Simulation summary

r2SCAN+rVV10 gives the reaction SiH2Cl2 → SiH2Cl* + Cl* (dissociative adsorption) on bare wurtzite ZnO(10-10) (slab area 1.34 nm² per cell) (remark: this method missed its lab check on barriers; no saddle was found; the barrier from the intact adsorbed state is unknown; the path is probably at a poor site) a forward barrier relative to the initial state of the path of 0.00 eV. PBE0-D3(BJ)//ωB97X-D3(BJ) predicts that the entrance-channel complex of the gas-phase Mo(NH2)2Cl3 + NH3 → Mo(NH2)3Cl2 + HCl protolysis (multiplicity: doublet) (remark: not checked against measurements) has a 298 K enthalpy referenced to the isolated reactants of -85.0 kJ/mol. HISS gives Pt on Si's site next to interstitial F in diamond cubic Si (Fd-3m) (net spin 0 μB at charge +1 and 1 μB at charge 0, in a metastable form at charge +1) (remark: this method missed its lab check) a (+/0) charge transition level above the VBM of 0.71 eV and a (+/0) charge transition level below the CBM of 0.71 eV. optB86b-vdW on r2SCAN geometries predicts that vacancy-assisted Zr migration in Ti3SiC2 (P6_3/mmc, hexagonal) (Si-site substitutional–vacancy pair, vacancy also on the Si site) (remark: not checked against measurements) has a solute–vacancy binding enthalpy at 0 K (positive when the pair is bound) of -0.07 eV.